Simulation summary

intermetallic Pt3Bi2 (space group P-6m2) by r²SCAN+rVV10 -> crystallographic density Dx 15.77 g/cm³, ΔE vs. competing phases 251 meV per atom, atomisation energy per atom 4.66 eV per atom, total DOS at the Fermi energy 0.69 per eV per atom
Nd2Ti2O5S2 (space group I4/mmm) by DFT-r2SCAN -> crystallographic density Dx 5.09 g/cm³, ΔE vs. competing phases -27 meV per atom